Computed values

Mn4Pd5In [Pmmm] was studied in r2SCAN, where its In-site V_zz equals 0.66 ×10²¹ V/m², its electric field gradient asymmetry η at the indium nucleus equals 0.59, its magnitude of C_Q(In) equals 12.4 MHz and its highest pure quadrupole resonance frequency of indium equals 2.01 MHz. CaYAgTe3 [Cmcm] was studied in r²SCAN+rVV10, where its Y-site V_zz equals 2.59 ×10²¹ V/m² and its electric field gradient asymmetry η at the yttrium nucleus equals 0.50. inverse spinel Mg2SnO4 [Imma] was studied in r2SCAN, where its Sn-site V_zz equals -11.3 ×10²¹ V/m² and its electric field gradient asymmetry η at the tin nucleus equals 0.49. AgAl(SeO4)2 [P-3] was studied in r2SCAN, where its Ag-site V_zz equals 2.95 ×10²¹ V/m², its electric field gradient asymmetry η at the silver nucleus equals 0.00, its Al-site V_zz equals -0.191 ×10²¹ V/m², its electric field gradient asymmetry η at the aluminum nucleus equals 0.00, its magnitude of C_Q(Al) equals 0.676 MHz and its highest pure quadrupole resonance frequency of aluminum equals 0.203 MHz. Within r2SCAN, Y3Rh7P2 [Cmmm] is found to have a P-site V_zz of -1.85 ×10²¹ V/m² and an electric field gradient asymmetry η at the phosphorus nucleus of 0.04. Within r2SCAN, Mn3Co2 [R-3m] is found to have a Co-site V_zz of 0.58 ×10²¹ V/m², an electric field gradient asymmetry η at the cobalt nucleus of 0.00, a magnitude of C_Q(Co) of 5.86 MHz and a highest pure quadrupole resonance frequency of cobalt of 1.26 MHz. La3Ni4Al4 [I-43m] was studied in r2SCAN, where its La-site V_zz equals -21.6 ×10²¹ V/m², its electric field gradient asymmetry η at the lanthanum nucleus equals 0.00, its magnitude of C_Q(La) equals 108 MHz, its highest pure quadrupole resonance frequency of lanthanum equals 23.1 MHz, its Ni-site V_zz equals -0.56 ×10²¹ V/m² and its electric field gradient asymmetry η at the nickel nucleus equals 0.00. BaCaVF6 [P-31c] was studied in r²SCAN+U, where its Ba-site V_zz equals -4.19 ×10²¹ V/m², its electric field gradient asymmetry η at the barium nucleus equals 0.00, its magnitude of C_Q(Ba) equals 23.9 MHz, its highest pure quadrupole resonance frequency of barium equals 12.0 MHz, its Ca-site V_zz equals 1.88 ×10²¹ V/m² and its electric field gradient asymmetry η at the calcium nucleus equals 0.00.